MgScY [P4/nmm] by r²SCAN → closest Mg–Mg contact distance 3.11 Å, closest Sc–Sc contact distance 3.31 Å, distance between the nearest yttrium and magnesium atoms 3.41 Å
Mg4ZrPt5 [P4/mmm] by r²SCAN → distance between the nearest magnesium and platinum atoms 2.72 Å, distance between the nearest zirconium and platinum atoms 2.87 Å
CoCuLa2O6 [P2_1/c] by r2SCAN+U → distance between the nearest cobalt and oxygen atoms 1.94 Å, distance between the nearest copper and oxygen atoms 1.97 Å, distance between the nearest lanthanum and oxygen atoms 2.41 Å
Rb2MgHF3 [Immm] by r²SCAN → distance between the nearest magnesium and fluorine atoms 2.00 Å, distance between the nearest magnesium and hydrogen atoms 2.02 Å, distance between the nearest rubidium and fluorine atoms 2.85 Å
PbNiO3 [R3c] by r2SCAN+U → distance between the nearest nickel and oxygen atoms 2.05 Å, distance between the nearest lead and oxygen atoms 2.14 Å
PuLiRbCl5 [C2/c] by r2SCAN+rVV10 → distance between the nearest lithium and chlorine atoms 2.35 Å, distance between the nearest plutonium and chlorine atoms 2.71 Å, distance between the nearest rubidium and chlorine atoms 3.19 Å
CsPuS2 [R-3m] by r2SCAN+rVV10 → distance between the nearest plutonium and sulfur atoms 2.82 Å, distance between the nearest cesium and sulfur atoms 3.49 Å
CsZn2Br5 [P21/m] by r2SCAN+rVV10 → distance between the nearest zinc and bromine atoms 2.29 Å, distance between the nearest cesium and bromine atoms 3.65 Å